rev-vdW-DF2//r²SCAN+rVV10 run on bare CoO(100), reaction Co* + Ga(CH3)3(g) → [1 Ga in Co's place, with 1 CH3 adsorbed]* + Co(CH3)2(g) at a top Co atom (originally bonded to 5 O), 1.42 nm² cell (remark: not checked against measurements; its electronic state is in doubt) finished: calculated reaction energy of the conversion reaction = 1.32 eV
rev-vdW-DF2 run on reaction RuCl4* + Si* → RuCl3* + SiCl* on Ru/Si-terminated CsCl-type RuSi(110) precovered with 14.4 Si per nm², in-plane cell area 0.97 nm² (remark: this method puts whole depositions too far uphill; the surface itself rearranges; an adsorbed state may be short-lived; the layer rearranges into a higher form than its reference, and a lower one may exist) finished: reaction energy with each species adsorbed separately = -1.65 eV
optB88-vdW//rev-vdW-DF2 run on (CH3)2NNH2* → N(CH3)2* + NH2* on Mo(110) precovered with 5.3 Br atoms/nm², in-plane cell area 1.12 nm² (remark: the same calculation in rev-vdW-DF2 missed its lab check on clean surfaces' barriers; the layer rearranges into a higher form than its reference, and a lower one may exist) finished: reaction barrier measured from the adsorbed reactant = 0.44 eV, difference in gas-referenced transition-state energy between the covered and clean surfaces (covered − clean) = 0.74 eV
rev-vdW-DF2 run on bare (10-10) surface of GaN, ordered monolayer of the phosphonic acid C18H39O3P (R-PO(OH)2 → RPO3H* + H*, R = octadecyl, H* on a surface anion), packing density 4.06 molecules/nm², 2 per supercell (remark: this kind of calculation missed its lab check; such changes were mostly too negative; protons moved, so the layer isn't quite the equation's product) finished: change in work function after coating, taken as the vacuum-level step with band bending neglected = 0.26 eV